Q: What does r²SCAN give for Zr<sub>3</sub>Pd<sub>4</sub> (No. 148)?
A: The colour CIELAB (L*) is 73, the colour CIELAB (a*) is 5, the colour CIELAB (b*) is 2 and the colour CIELAB (C*) is 5.

Task: estimate the r²SCAN result for PdCu<sub>7</sub> (No. 225).
Answer: colour CIELAB (L*) 86, colour CIELAB (a*) 0.00, colour CIELAB (b*) 6 and colour CIELAB (C*) 6

Q: What does r²SCAN give for Hf2NbZn6 (P6/mmm)?
A: The colour CIELAB (L*) is 76, the colour CIELAB (a*) is -1, the colour CIELAB (b*) is 4 and the colour CIELAB (C*) is 4.

Task: estimate the r²SCAN result for BaBiO3 (Imma).
Answer: colour CIELAB (L*) 36, colour CIELAB (a*) -9, colour CIELAB (b*) -15 and colour CIELAB (C*) 17

Task: estimate the r²SCAN result for BaYPt (No. 129).
Answer: colour CIELAB (L*) 68, colour CIELAB (a*) 8, colour CIELAB (b*) 0.00 and colour CIELAB (C*) 8

Task: estimate the r²SCAN result for BaMg<sub>2</sub>PtIn (No. 107).
Answer: colour CIELAB (L*) 82, colour CIELAB (a*) 2, colour CIELAB (b*) 6 and colour CIELAB (C*) 6

Task: estimate the r²SCAN result for Pd<sub>3</sub>GaAs (No. 26).
Answer: colour CIELAB (L*) 79, colour CIELAB (a*) 2, colour CIELAB (b*) 1 and colour CIELAB (C*) 2

Q: What does r²SCAN give for Ag3Sn (Imm2)?
A: The colour CIELAB (L*) is 90, the colour CIELAB (a*) is -1, the colour CIELAB (b*) is 5 and the colour CIELAB (C*) is 5.

Q: What does r²SCAN give for SrRh<sub>2</sub>Zn<sub>2</sub> (No. 139)?
A: The colour CIELAB (L*) is 79, the colour CIELAB (a*) is 3, the colour CIELAB (b*) is 9 and the colour CIELAB (C*) is 10.

Task: estimate the r²SCAN+rVV10 result for Ca<sub>3</sub>In<sub>5</sub>Br<sub>12</sub> (No. 189).
Answer: colour CIELAB (L*) 46, colour CIELAB (a*) -1, colour CIELAB (b*) -5 and colour CIELAB (C*) 5

Task: estimate the r²SCAN result for PdIn<sub>4</sub> (No. 123).
Answer: colour CIELAB (L*) 90, colour CIELAB (a*) 1, colour CIELAB (b*) -1 and colour CIELAB (C*) 2

Q: What does r²SCAN give for Ca<sub>2</sub>Ag<sub>3</sub>Ga<sub>2</sub> (No. 12)?
A: The colour CIELAB (L*) is 84, the colour CIELAB (a*) is 2, the colour CIELAB (b*) is 3 and the colour CIELAB (C*) is 4.

Q: What does r²SCAN give for TiCoCuZn (No. 216)?
A: The colour CIELAB (L*) is 76, the colour CIELAB (a*) is 1, the colour CIELAB (b*) is 2 and the colour CIELAB (C*) is 2.

Q: What does r²SCAN give for Mn<sub>3</sub>Ni<sub>2</sub> (No. 123)?
A: The colour CIELAB (L*) is 74, the colour CIELAB (a*) is 2, the colour CIELAB (b*) is 8 and the colour CIELAB (C*) is 8.

Q: What does r²SCAN+rVV10 give for SrCaMg2Bi4 (I4mm)?
A: The colour CIELAB (L*) is 65, the colour CIELAB (a*) is -4, the colour CIELAB (b*) is -14 and the colour CIELAB (C*) is 14.

Task: estimate the r²SCAN result for Y<sub>3</sub>Cu<sub>2</sub>Al<sub>4</sub> (No. 12).
Answer: colour CIELAB (L*) 74, colour CIELAB (a*) 5, colour CIELAB (b*) 7 and colour CIELAB (C*) 9

Task: estimate the r²SCAN result for Pd<sub>2</sub>AuSn<sub>2</sub> (No. 164).
Answer: colour CIELAB (L*) 84, colour CIELAB (a*) -2, colour CIELAB (b*) 1 and colour CIELAB (C*) 3

Task: estimate the r²SCAN result for Y5Ni2Al3 (Cmcm).
Answer: colour CIELAB (L*) 77, colour CIELAB (a*) 0.00, colour CIELAB (b*) 5 and colour CIELAB (C*) 5

Q: What does r²SCAN give for YSbS (No. 139)?
A: The colour CIELAB (L*) is 67, the colour CIELAB (a*) is 3, the colour CIELAB (b*) is -4 and the colour CIELAB (C*) is 5.

Task: estimate the r²SCAN result for CeMnAl<sub>2</sub> (No. 63).
Answer: colour CIELAB (L*) 77, colour CIELAB (a*) 0.00, colour CIELAB (b*) 2 and colour CIELAB (C*) 2

Task: estimate the r²SCAN result for MgRh<sub>2</sub>Sb (No. 139).
Answer: colour CIELAB (L*) 73, colour CIELAB (a*) 4, colour CIELAB (b*) 0.00 and colour CIELAB (C*) 4

Q: What does r²SCAN give for Ca<sub>3</sub>LaIn<sub>2</sub> (No. 26)?
A: The colour CIELAB (L*) is 79, the colour CIELAB (a*) is 0.00, the colour CIELAB (b*) is 6 and the colour CIELAB (C*) is 6.

Task: estimate the r²SCAN+rVV10 result for Sr4AlBi4 (P42/nmc, No. 137).
Answer: colour CIELAB (L*) 64, colour CIELAB (a*) -1, colour CIELAB (b*) -5 and colour CIELAB (C*) 5

Task: estimate the r²SCAN result for MnB<sub>4</sub> (manganese tetraboride) (No. 71).
Answer: colour CIELAB (L*) 70, colour CIELAB (a*) 0.00, colour CIELAB (b*) -3 and colour CIELAB (C*) 3